When gaseous MnI(CO)5⁻ (doublet, anion of: pentacarbonyliodomanganese) is calculated with ωB97X-D3(BJ), the widest C–Mn–I angle is 180 °.